Calculated properties

Calculations on Sr$_{2}$Pd$_{2}$Ga$_{3}$ in C2/m, no. 12 with r2SCAN meta-GGA yield an optical absorption per unit volume of a small spherical particle in water between 400 and 700 nm of 23 μm²/μm³ and an optical absorption per unit volume of a small spherical particle in water between 700 and 1350 nm of 7.1 μm²/μm³.

Calculations on SrMn$_{2}$C$_{2}$ in I4/mmm, no. 139 with r2SCAN meta-GGA yield an optical absorption per unit volume of a small spherical particle in water between 400 and 700 nm of 18 μm²/μm³ and an optical absorption per unit volume of a small spherical particle in water between 700 and 1350 nm of 9.2 μm²/μm³.

Calculations on CaAgAs in P-62m with r2SCAN meta-GGA yield an optical absorption per unit volume of a small spherical particle in water between 400 and 700 nm of 6.7 μm²/μm³ and an optical absorption per unit volume of a small spherical particle in water between 700 and 1350 nm of 1.9 μm²/μm³.

With r2SCAN meta-GGA, we obtain for HfAuZn$_{11}$ in C2/m, no. 12 an optical absorption per unit volume of a small spherical particle in water between 400 and 700 nm of 10 μm²/μm³ and an optical absorption per unit volume of a small spherical particle in water between 700 and 1350 nm of 4.4 μm²/μm³.